crystal & space group & theory & ΔE$_{f}$ [eV atom⁻¹] \\
\hline
Cd$_{2}$HgZnTe$_{3}$S & No. 25 & r²SCAN+D3(BJ)+SOC & -0.49 \\